DFT results

HSE06 predicts that Rb<sub>2</sub>AcPuS<sub>4</sub> (P2/m) has a computed band gap of 2.4 eV.
r2SCAN+rVV10 gives Ba<sub>2</sub>GaBiP (P2<sub>1</sub>/m) a plasma frequency of 2.52 eV, a rms Fermi velocity of 4.64 ×10⁵ m/s, a resistivity times mean free path of 38.1 ×10⁻¹⁶ Ω m², a lowest plasma frequency of 0.74 eV, a highest plasma frequency of 4.09 eV and a resistivity times mean free path along best axis of 14.9 ×10⁻¹⁶ Ω m².